Calculated properties

DFT (LDA) predicts that MoP<sub>2</sub> (C2/m) has a DOS within ~0.2 eV of E<sub>F</sub> of 0.218 states/eV per atom.